First-principles data

We ran r2SCAN+rVV10 on the reaction MoO2Cl* → MoO2* + Cl* (further dissociation; following MoO2Cl2 → MoO2Cl* + Cl*; the grafted Mo is bonded to two O of the surface) on anatase-TiO$_{2}$ (101) surface without adsorbates (surface cell area 1.16 nm²) and found that its d(Mo–Cl) at the TS (bond cleaved) is 2.72 Å and its lower bound on the imaginary frequency of the transition state is 120 1/cm.

When the etch step *MoOCl + *Cl → MoOCl2(g) (the Mo is an adatom, and takes Cl from the terrace) on Mo(110) with 5.4 Cl per nm² on its terrace (1.12 nm² cell) is calculated with r2SCAN+rVV10, the Mo-Cl separation at the saddle point (bond formed in the reaction) is 2.87 Å, the Mo–Cl separation at the saddle point (shortest of 3 bonds broken in the reaction) is 2.51 Å, the Mo–Cl separation at the saddle point (longest of 3 bonds broken in the reaction) is 3.90 Å and the lower bound on the imaginary frequency of the transition state is 117 1/cm.

When the reaction MoCl5 → MoCl4* + Cl* (dissociative adsorption) on bare Cu(111) (0.88 nm² cell) is calculated with r2SCAN+rVV10, the d(Mo–Cl) at the TS (bond cleaved) is 3.43 Å and the lower bound on the imaginary frequency of the transition state is 36 1/cm.

We ran r2SCAN+rVV10 on the reaction MoCl5 → MoCl4* + Cl* on bare Ir(111) surface (1.02 nm² surface unit cell) and found that its d$_{TS}$(Mo–Cl) of the bond cleaved in the reaction is 3.00 Å, its lower bound on the imaginary frequency of the transition state is 63 1/cm and its ΔZPE‡ relative to the separated reactants is 0.02 eV.